Mg$_{2}$IrAg in Fm$\bar{3}$m, #225 was studied in HSE06, intrinsic part, bands filled at 300 K, where its spin-Hall conductivity (SHC) at the HSE06 level equals 976 ħ/e S/cm and its HSE06 intrinsic SHC for a spin current polarized along its flow direction equals 0 ħ/e S/cm. MgIr$_{2}$Sn$_{2}$ in P$\bar{3}$m1, #164 was studied in HSE06, intrinsic part, bands filled at 300 K, where its spin-Hall conductivity (SHC) at the HSE06 level equals 448 ħ/e S/cm and its HSE06 intrinsic SHC for a spin current polarized along its flow direction equals 62 ħ/e S/cm. InBi$_{3}$ in P$\bar{3}$m1, #164 was studied in HSE06, intrinsic part, bands filled at 300 K, where its spin-Hall conductivity (SHC) at the HSE06 level equals 538 ħ/e S/cm and its HSE06 intrinsic SHC for a spin current polarized along its flow direction equals 460 ħ/e S/cm. Within HSE06, intrinsic part, bands filled at 300 K, SrSn$_{2}$Bi$_{2}$ in R$\bar{3}$m, #166 is found to have a spin-Hall conductivity (SHC) at the HSE06 level of 168 ħ/e S/cm and a HSE06 intrinsic SHC for a spin current polarized along its flow direction of 96 ħ/e S/cm. Bi$_{4}$PdTe$_{3}$ in R3m, #160 was studied in HSE06, intrinsic part, bands filled at 300 K, where its spin-Hall conductivity (SHC) at the HSE06 level equals 334 ħ/e S/cm and its HSE06 intrinsic SHC for a spin current polarized along its flow direction equals 100 ħ/e S/cm. LiTaNb$_{2}$HO$_{3}$ in P4/mmm, #123 was studied in HSE06, intrinsic part, bands filled at 300 K (remark: without its moments), where its spin-Hall conductivity (SHC) at the HSE06 level equals -757 ħ/e S/cm and its HSE06 intrinsic SHC for a spin current polarized along its flow direction equals 182 ħ/e S/cm. Bi$_{4}$NiTe$_{3}$ in R3m, #160 was studied in HSE06, intrinsic part, bands filled at 300 K, where its spin-Hall conductivity (SHC) at the HSE06 level equals 117 ħ/e S/cm and its HSE06 intrinsic SHC for a spin current polarized along its flow direction equals 153 ħ/e S/cm. Within HSE06, intrinsic part, bands filled at 300 K, pilsenite (Bi$_{4}$Te$_{3}$) in R$\bar{3}$m, #166 is found to have a spin-Hall conductivity (SHC) at the HSE06 level of 571 ħ/e S/cm and a HSE06 intrinsic SHC for a spin current polarized along its flow direction of 219 ħ/e S/cm. zirconium tritelluride in P2$_{1}$/m, #11 was studied in HSE06, intrinsic part, bands filled at 300 K, where its spin-Hall conductivity (SHC) at the HSE06 level equals 33 ħ/e S/cm and its HSE06 intrinsic SHC for a spin current polarized along its flow direction equals 102 ħ/e S/cm. hafnium monosilicide in Cmcm, #63 was studied in HSE06, intrinsic part, bands filled at 300 K, where its spin-Hall conductivity (SHC) at the HSE06 level equals -1024 ħ/e S/cm and its HSE06 intrinsic SHC for a spin current polarized along its flow direction equals 163 ħ/e S/cm. Within HSE06, intrinsic part, bands filled at 300 K, Hf2Ta2C2AsP in P-6m2 is found to have a spin-Hall conductivity (SHC) at the HSE06 level of -588 ħ/e S/cm and a HSE06 intrinsic SHC for a spin current polarized along its flow direction of 144 ħ/e S/cm. Within HSE06, intrinsic part, bands filled at 300 K, Pt5SbSe3 in Pc is found to have a spin-Hall conductivity (SHC) at the HSE06 level of 201 ħ/e S/cm and a HSE06 intrinsic SHC for a spin current polarized along its flow direction of 413 ħ/e S/cm. Within HSE06, intrinsic part, bands filled at 300 K, WTe2 in Pnma is found to have a spin-Hall conductivity (SHC) at the HSE06 level of -91 ħ/e S/cm and a HSE06 intrinsic SHC for a spin current polarized along its flow direction of 191 ħ/e S/cm. MgAuSb in F$\bar{4}$3m, #216 was studied in HSE06, intrinsic part, bands filled at 300 K, where its spin-Hall conductivity (SHC) at the HSE06 level equals 173 ħ/e S/cm and its HSE06 intrinsic SHC for a spin current polarized along its flow direction equals 0 ħ/e S/cm.